Computed values

phonons at Γ and the response to a field (r2SCAN) run on YCuZnAs2 [P3m1], temperature: 900, bands: hse06, carriers: electrons, doping: 19 finished: static permittivity, as AMSET was given it = 26.9, polar phonon's effective energy = 27 meV
phonons at Γ and the response to a field (r2SCAN+rVV10) run on Pb4SbP3 [P-3], temperature: 600, bands: hse06, carriers: holes, doping: 19 finished: static permittivity, as AMSET was given it = 18.8, polar phonon's effective energy = 17 meV
phonons at Γ and the response to a field (r2SCAN+D4) run on CdSb2Br2 [R-3m], temperature: 900, bands: hse06, carriers: electrons, doping: 19 finished: static permittivity, as AMSET was given it = 9.3, polar phonon's effective energy = 17 meV
phonons at Γ and the response to a field (r2SCAN+rVV10) run on PbBi2Te4 [R-3m], temperature: 600, bands: hse06, carriers: holes, doping: 19 finished: static permittivity, as AMSET was given it = 87.9, polar phonon's effective energy = 15 meV
phonons at Γ and the response to a field (r2SCAN+rVV10) run on CdTe3 [C2/c], temperature: 600, bands: hse06, carriers: holes, doping: 19 finished: static permittivity, as AMSET was given it = 118.5, polar phonon's effective energy = 11 meV
phonons at Γ and the response to a field (r2SCAN) run on KBiTi2O6 [I4mm], temperature: 300, bands: hse06, carriers: holes, doping: 19 finished: static permittivity, as AMSET was given it = 45.6, polar phonon's effective energy = 52 meV
phonons at Γ and the response to a field (r2SCAN) run on YAuTe2 [P3m1], temperature: 900, bands: hse06, carriers: holes, doping: 19 finished: static permittivity, as AMSET was given it = 22.1, polar phonon's effective energy = 19 meV
phonons at Γ and the response to a field (r2SCAN) run on TiPdPb [F-43m], temperature: 600, bands: hse06, carriers: electrons, doping: 19 finished: static permittivity, as AMSET was given it = 30.7, polar phonon's effective energy = 27 meV
phonons at Γ and the response to a field (r2SCAN+rVV10) run on GeSiTe3 [P-3], temperature: 600, bands: hse06, carriers: electrons, doping: 19 finished: static permittivity, as AMSET was given it = 10.3, polar phonon's effective energy = 30 meV
phonons at Γ and the response to a field (r2SCAN+rVV10) run on LaAsSe [Pnma], temperature: 600, bands: hse06, carriers: holes, doping: 19 finished: static permittivity, as AMSET was given it = 17.8, polar phonon's effective energy = 22 meV
phonons at Γ and the response to a field (r2SCAN+rVV10) run on AgGaAl2Sb2Te2 [P-4m2], temperature: 900, bands: hse06, carriers: electrons, doping: 19 finished: static permittivity, as AMSET was given it = 11.4, polar phonon's effective energy = 27 meV
phonons at Γ and the response to a field (r2SCAN+rVV10) run on KNaAl2Sb8 [Pmn21], temperature: 600, carriers: electrons, doping: 19 finished: static permittivity, as AMSET was given it = 15.7, polar phonon's effective energy = 13 meV
phonons at Γ and the response to a field (r2SCAN+rVV10) run on MgHgZn2Se4 [I-42m] finished: static permittivity, as AMSET was given it = 10.7, polar phonon's effective energy = 21 meV
phonons at Γ and the response to a field (r2SCAN) run on Se8S [C2] finished: static permittivity, as AMSET was given it = 8.1, polar phonon's effective energy = 15 meV
phonons at Γ and the response to a field (r2SCAN) run on half-Heusler VCoSn [F-43m], temperature: 300, bands: hse06, carriers: holes, doping: 19 finished: static permittivity, as AMSET was given it = 44.4, polar phonon's effective energy = 40 meV
phonons at Γ and the response to a field (r2SCAN+rVV10) run on Sr2Mg2Sb3 [C2/m] finished: static permittivity, as AMSET was given it = 15.5, polar phonon's effective energy = 20 meV